Calculated properties

zinc-blende InP in F-43m, interstitial In, in its lowest form at each charge by HSE06 → ΔE_form at ε_vol = -1.5% (hydrostatic), q = +2, EF at VBM 210 meV, ΔE_form at ε_vol = +1.5% (hydrostatic), q = +2, EF at VBM -202 meV, change in defect formation energy at -2% biaxial strain in the (001) plane for charge state +2, with the Fermi level at the VBM 403 meV, change in defect formation energy at +2% biaxial strain in the (001) plane for charge state +2, with the Fermi level at the VBM -2 meV, change in defect formation energy at -1% strain under uniaxial stress along [110], charge state +2, Fermi level at the VBM 165 meV, change in defect formation energy at +1% strain under uniaxial stress along [110], charge state +2, Fermi level at the VBM 0 meV
cubic GaAs, Ni(Ga) center, in its lowest form at each charge by HSE06 → ΔE_form at ε_vol = -1.5% (hydrostatic), q = -2, EF at VBM -27 meV, strain-induced change in formation energy of the defect in charge state -2 with the Fermi level at the valence band maximum, most favourable orientation, (001) biaxial strain of -2% -222 meV, ΔE_form (-1% strain, uniaxial stress ∥ [110], q = -2, EF at VBM, most stable orientation) -142 meV
zinc-blende CdTe in F-43m, V(Cd)-V(Cd) associate, in its lowest form at each charge by HSE06 (remark: not checked against measurements) → ΔE_form at ε_vol = -1.5% (hydrostatic), q = -2, EF at VBM -152 meV, ΔE_form at ε_vol = +1.5% (hydrostatic), q = -2, EF at VBM 113 meV, strain-induced change in formation energy of the defect in charge state -2 with the Fermi level at the valence band maximum, most favourable orientation, (001) biaxial strain of -2% -368 meV, strain-induced change in formation energy of the defect in charge state -2 with the Fermi level at the valence band maximum, most favourable orientation, (001) biaxial strain of +2% -140 meV, ΔE_form (-1% strain, uniaxial stress ∥ [110], q = -2, EF at VBM, most stable orientation) -157 meV, ΔE_form (+1% strain, uniaxial stress ∥ [110], q = -2, EF at VBM, most stable orientation) -37 meV
ordered Hf0.5Zr0.5O2 in Pc, W(Hf)-Y(Zr) associate, an ordered alloy, in its lowest form at each charge by HSE06 (remark: not checked against measurements) → ΔE_form at ε_vol = -1.5% (hydrostatic), q = +1, EF at VBM 47 meV, ΔE_form at ε_vol = +1.5% (hydrostatic), q = +1, EF at VBM -73 meV, change in defect formation energy at -2% biaxial strain in the (001) plane for charge state +1, with the Fermi level at the VBM 79 meV, change in defect formation energy at -1% strain under uniaxial stress along [100], charge state +1, Fermi level at the VBM 51 meV, change in defect formation energy at +1% strain under uniaxial stress along [100], charge state +1, Fermi level at the VBM -64 meV
β-Ga2O3 in C2/m, C on O's site next to interstitial Ga, in its lowest form at each charge by HSE06 (remark: not checked against measurements) → ΔE_form at ε_vol = -1.5% (hydrostatic), q = +1, EF at VBM 368 meV, ΔE_form at ε_vol = +1.5% (hydrostatic), q = +1, EF at VBM -356 meV, change in defect formation energy at -2% biaxial strain in the (001) plane for charge state +1, with the Fermi level at the VBM 601 meV, change in defect formation energy at +2% biaxial strain in the (001) plane for charge state +1, with the Fermi level at the VBM -508 meV, change in defect formation energy at -1% strain under uniaxial stress along [100], charge state +1, Fermi level at the VBM 134 meV, change in defect formation energy at +1% strain under uniaxial stress along [100], charge state +1, Fermi level at the VBM -138 meV
diamond cubic Si in Fd-3m, S on Si's site next to Sn on Si's site, in its lowest form at each charge by HSE06 → ΔEf (q = 0) at a hydrostatic volume change ΔV/V0 = -1.5% 86 meV, ΔEf (q = 0) at a hydrostatic volume change ΔV/V0 = +1.5% -88 meV, change in defect formation energy at -2% biaxial strain in the (001) plane, most favorable orientation, charge state 0 65 meV, change in defect formation energy at +2% biaxial strain in the (001) plane, most favorable orientation, charge state 0 -227 meV, E_form(ε = -1%) − E_form(ε = 0), uniaxial σ ∥ [110], q = 0, lowest-energy orientation 11 meV, E_form(ε = +1%) − E_form(ε = 0), uniaxial σ ∥ [110], q = 0, lowest-energy orientation -70 meV
C-type Y2O3, Si(Y)-O(i) associate, in its lowest form at each charge by HSE06 (remark: not checked against measurements) → ΔE_form at ε_vol = -1.5% (hydrostatic), q = -1, EF at VBM 53 meV, ΔE_form at ε_vol = +1.5% (hydrostatic), q = -1, EF at VBM -60 meV, strain-induced change in formation energy of the defect in charge state -1 with the Fermi level at the valence band maximum, most favourable orientation, (001) biaxial strain of -2% -15 meV, strain-induced change in formation energy of the defect in charge state -1 with the Fermi level at the valence band maximum, most favourable orientation, (001) biaxial strain of +2% -195 meV, ΔE_form (-1% strain, uniaxial stress ∥ [110], q = -1, EF at VBM, most stable orientation) -85 meV, ΔE_form (+1% strain, uniaxial stress ∥ [110], q = -1, EF at VBM, most stable orientation) -110 meV
m-ZrO2, Ge(Zr)-Ta(Zr) associate, in its lowest form at each charge by HSE06 (remark: not checked against measurements) → ΔE_form at ε_vol = -1.5% (hydrostatic), q = -1, EF at VBM 72 meV, ΔE_form at ε_vol = +1.5% (hydrostatic), q = -1, EF at VBM -56 meV, change in defect formation energy at -2% biaxial strain in the (001) plane for charge state -1, with the Fermi level at the VBM 168 meV, change in defect formation energy at +2% biaxial strain in the (001) plane for charge state -1, with the Fermi level at the VBM -213 meV, change in defect formation energy at -1% strain under uniaxial stress along [100], charge state -1, Fermi level at the VBM 62 meV, change in defect formation energy at +1% strain under uniaxial stress along [100], charge state -1, Fermi level at the VBM -65 meV